Computed values

lanthanum yttrium oxide (LaYO4) (P1, triclinic) was studied in vdW-DF-cx (remark: doubtful: it includes the strain energy of another functional's geometry), where its enthalpy of mixing ΔH_mix from the Amm2 end members LaO2 and YO2 equals 16.50 meV/atom.